V6Ga7 (Cm, monoclinic) by DFT-r2SCAN → resistivity times mean free path along worst axis 70.5 ×10⁻¹⁶ Ω m², spin polarisation of current 36 %
Y5Al2Ge (I4/mcm, tetragonal) by DFT-r2SCAN → resistivity times mean free path along worst axis 47.6 ×10⁻¹⁶ Ω m², spin polarisation of current 9 %
MoNi2Pt (Pnma, orthorhombic) by DFT-r2SCAN → resistivity times mean free path along worst axis 34.3 ×10⁻¹⁶ Ω m²
Pt4GaBi5 (C2/m) by DFT-r2SCAN → resistivity times mean free path along worst axis 27.5 ×10⁻¹⁶ Ω m²
MgZnMn4S8 (C2/m, monoclinic) by DFT-r2SCAN → resistivity times mean free path along worst axis 995 ×10⁻¹⁶ Ω m²
Sr2Ag4AuGa3 (P-4m2, tetragonal) by DFT-r2SCAN → resistivity times mean free path along worst axis 25.1 ×10⁻¹⁶ Ω m²
Ca2MgPt4Ge3 (P-4m2, tetragonal) by DFT-r2SCAN → resistivity times mean free path along worst axis 27.3 ×10⁻¹⁶ Ω m²
Pd2InGa (P4/mmm, tetragonal) by DFT-r2SCAN → resistivity times mean free path along worst axis 11.5 ×10⁻¹⁶ Ω m²
CaLaNi4Si2 (P-6m2, hexagonal) by DFT-r2SCAN → resistivity times mean free path along worst axis 61.8 ×10⁻¹⁶ Ω m²
Rh5Ga4Sn (P4/mmm, tetragonal) by DFT-r2SCAN → resistivity times mean free path along worst axis 17.6 ×10⁻¹⁶ Ω m²
Ca3RhPd2 (Cmmm, orthorhombic) by DFT-r2SCAN → resistivity times mean free path along worst axis 22.9 ×10⁻¹⁶ Ω m²
Ni8Ga2Si (C2/m) by DFT-r2SCAN → resistivity times mean free path along worst axis 9.96 ×10⁻¹⁶ Ω m²